Computed values

DD-PBE0 run on one added water molecule (whole or as two hydroxyls) in amorphous In-Zn oxide (In:Zn = 2:1), at a site beside a void where it rests at charge 0 as two hydroxyls, with O bonded to Zn at 1.99 Å, In at 2.29 Å, In at 2.33 Å, and O bonded to Zn at 1.94 Å, Zn at 2.06 Å, In at 2.37 Å, Fermi level at the conduction band minimum, against water vapour (remark: a learned potential made the glass; not checked against measurements, and a related check on crystals missed; without dispersion; one site in one model; includes a lasting rearrangement of the glass) finished: defect formation energy, q = 0 = -1.00 eV
r2SCAN+rVV10 on rescaled r2SCAN geometries run on titanium monoaluminide [P4/mmm], interstitial C diffusion (remark: not checked against measurements; run without spin, though r2SCAN would give the crystal moments; reaching this path from the most stable site may cost more) finished: 3D migration energy barrier Em without zero-point correction = 2.71 eV, Em for 3D diffusion (incl. r2SCAN ZPE) = 2.67 eV
transition-state theory on rev-vdW-DF2//r2SCAN+rVV10 run on bare Ru(0001), MoO2Cl2 adsorbed on a full inhibitor layer of butylphosphonic acid (bound by BuPO3H2 → PC4H10O3* + ½ H2; 5.7 per nm²), 1.57 nm² cell, gas at 10 Pa (remark: not checked against measurements; the adsorbed precursor is ionized, so this holds only at about one per cell; the reference layer relaxed to a lower form; with estimated vibrations) finished: common logarithm of the fraction of sites occupied by the intact molecule at equilibrium at 400 °C, disregarding reactions = -7.0
optB88-vdW//r2SCAN+rVV10 run on (0001) face of 4H-SiC with a single hydrogen atom on every outermost silicon, reaction Si-H* + MoO2Cl2 → Si-Cl* + MoHO2Cl, simulation cell cross-section 0.98 nm² (remark: r2SCAN+rVV10 missed its lab check on barriers; on the hexagonally stacked one of this polytype's two terraces) finished: activation energy Ea referenced to the adsorbed state = 1.62 eV, ETS − E(separated reactants) = 1.23 eV
B3LYP-D4/C-PCM run on second transition state in the aqueous oxidation of the Si-H bond of Si-H on the dimer of a nine-atom cage cut from Si(100) and capped with H (a cluster model of silicon) by H2O2, 3 further explicit waters, etchant at 1 mol/L, multistep oxidation; at this point: H-O forms, Si-H breaks and O-O breaks finished: Si–H_LG distance (LG: leaving group) = 1.550 Å, imaginary frequency magnitude = 556 cm^-1
ωB97M-V//r2SCAN+rVV10 run on non-crystalline SiO2 with 4.1 surface OH groups per square nanometer, reaction O-H* + Ru(dmpd)2 → O-Ru(dmpd)* + Hdmpd (Ru(dmpd)2 = bis(2,4-dimethylpentadienyl)ruthenium) at a full inhibitor layer of bis(dimethylamino)dimethylsilane (bound by SiMe2(NMe2)2 + H* → SiC4H12N* + C2H7N; 2.1 per nm²), less one molecule per cell,, simulation cell cross-section 1.45 nm² (remark: not checked against measurements; one patch of a glass that a learned potential made; the reference layer relaxed to a lower form; the slab has a lower form) finished: ETS − E(separated reactants) = 0.51 eV, activation energy Ea referenced to the adsorbed state = 1.40 eV, change in transition-state energy on inhibition, inhibited minus uninhibited, most favourable site on each surface = 0.38 eV, ΔE, separated reactants → adsorbed products = -0.57 eV, overall energy change of reaction from isolated reactants to isolated products = 0.99 eV
r2SCAN+rVV10 run on vacuum-separated HfO2 (001) slab containing 4 cation layers and constructed from the monoclinic structure (space group P21/c), uncapped, lattice free to relax in plane, pre-relaxation areas (remark: not checked against measurements; the film left that phase as it relaxed, and what it became depends on the search) finished: surface excess energy per unit area relative to the parent crystal, averaged over both sides = 1.402 J/m^2, energy difference E − Em (m: bulk monoclinic P21/c phase) = 576.6 meV per cation, magnitude of the vacuum-level step across the film = 0.00 eV
binary-encounter-Bethe (BEB) theory on Hartree-Fock orbitals with an ωB97M-V threshold run on gaseous Sb(OMe)3, name: trimethoxoantimony (remark: not checked against measurements) finished: 10 eV total electron ionisation (EI) cross-section = 0.0243 Å², 12 eV total electron ionisation (EI) cross-section = 0.322 Å², 15 eV total electron ionisation (EI) cross-section = 1.61 Å², 20 eV total electron ionisation (EI) cross-section = 4.67 Å², 30 eV total electron ionisation (EI) cross-section = 9.94 Å², 50 eV total electron ionisation (EI) cross-section = 14.7 Å²
rev-vdW-DF2 run on Al(N(CH3)2)2(C5H5) adsorbed on the mixed Al–Ni termination of NiAl(110) (remark: this method missed its lab check) finished: formation energy referenced to the free CpAl(N(CH3)2)2 molecule = -2.49 eV, formation energy relative to Al(s), CH4(g), NH3(g) and H2(g) = 6.73 eV
r2SCAN-D4//ωB97X-D3(BJ) run on gas-phase DEA reaction MoOF4 + e⁻ → MoOF3⁻ + F (remark: not checked against measurements) finished: thermochemical onset at 0 K = 2.64 eV
PBE0-D3(BJ)/SMD//B3LYP-D4 run on the aqueous cleavage of the In-N bond of In(OH)2(H2O)-NH2 (a cluster model of InN) by HCl, 3 further explicit waters, etchant at 1 mol/L, its parts already together, a path on which the metal first binds the new group (remark: this method missed its lab check; includes the metal's uptake of water; the metal may hold too few waters) finished: ΔGRC relative to isolated reactants (T = 25 °C) = -45.0 kJ mol⁻¹, G(TS1) − G(separated reactants) for In–Cl formation at 25 °C = -33.1 kJ mol⁻¹, ΔG(separated reactants → intermediate) at 25 °C, with the bond still intact and a new ligand other than water on the metal = -69.2 kJ mol⁻¹, G(TS2) − G(separated reactants) for the In–N bond-breaking step at 25 °C = -25.3 kJ mol⁻¹, free energy of the product complex with respect to the isolated reactants at 25 °C = -55.8 kJ mol⁻¹
rev-vdW-DF2 run on the reaction Al(Me-amd)(C2H5)2* → Al(C2H5)2* + Me-amd* on Al/Ir-terminated IrAl(110), Me-amd: N,N'-dimethylacetamidinate finished: d(Al–N) at the transition state for the bond being cleaved = 3.49 Å, rigid-slab imaginary frequency at the first-order saddle point, given as a positive number = 23 cm^-1, net QTAIM charge on the adsorbate in the transition state = 0.03 e, ZPVE correction to the forward barrier height = -0.06 eV
HSE06 run on alpha-aluminum(III) oxide, Ge–H defect pair (Ge_Al–H_i), charge +1, spin 1/2, about C1 symmetry, nucleus: O with 3 Al at 1.85 to 1.96 Å and 1 Ge at 2.14 Å, 2.14 Å from the atom with the most spin (remark: this charge is never the stable one) finished: p-projected spin magnetization within the atom's PAW sphere = 0.065 electrons
optB88-vdW//r2SCAN+rVV10 run on bare Co(0001) surface, MoO2Cl2 adsorbed on a full inhibitor layer of butanethiol (bound by BuSH → C4H9S* + ½ H2; 6.1 per nm²), simulation cell cross-section 1.47 nm² (remark: not checked against measurements) finished: adsorption energy of the intact molecule, negative when bound = -0.58 eV
r2SCAN+rVV10 run on wurtzite GaN:Zn (6.25% of cation sites) with compensating N vacancies (2.08% of N sites), zero stress, one Ga45Zn3N47 special quasirandom structure (SQS) (remark: not checked against measurements) finished: c-axis longitudinal acoustic velocity with piezoelectric stiffening = 7.93 km/s
PBEsol run on Lu-doped wurtzite Al0.83Sc0.17N with Lu on 16.7% of cation sites, fully relaxed, single Al32Sc8Lu8N48 SQS, single domain (remark: not checked against measurements) finished: stiffness tensor element c11 = 278 GPa, stiffness tensor element c12 = 143 GPa, stiffness tensor element c13 = 128 GPa, stiffness tensor element c33 = 201 GPa, stiffness tensor element c44 = 90 GPa